Simulation summary

When a surface Al atom (bonded to 4 O, and to F of the adsorbate; 1.4 Å below the adsorbate-free surface's top heavy atom) beside reacted MoF6 (split into F5MoO (with O from the slab, with no bond to the surface) and F (on Al)) on amorphous Al2O3 with 7.2 OH per nm² (coverage 0.90 per nm²) is calculated with HSE06 ΔSCF on r²SCAN+rVV10 geometries (remark: its lab check passed, but had no case like this; one small patch, and a learned potential made the glass; the surface is metastable, as it has a lower form; includes a rearrangement of the slab; its calibration, in a metal, may not carry over; other products may be lower), the core-level Al 2p3/2 binding energy (from the vacuum level of the adsorbate-free surface, calibrated to one measured line) is 79.56 eV.